Crystal	Symmetry	Case	Method	Remark	Result
Al4Ga4ON7	Cm	far pair	DFT-PBEsol	doubtful	E(pair) − E(isolated defects) 0.157 eV
PdNiPt8La2	P-6m2	-	WC	doubtful: it includes the strain energy of another functional's geometry	energy relative to the composition-weighted average of LaPt4Ni and LaPt4Pd in their P6/mmm forms 15.76 meV per atom